Computed values

Task: estimate the LDA result for the (100) surface of V2HfMoO8 (#35) (d_slab = 9.8 Å).
Answer: magnetic moment 0.15 μB/atom

Q: What does HSE06 give for the (100) surface of Mn4GaAl (Cmmm) (7.8 Å film)?
A: The magnetic moment is 2.45 μB/atom.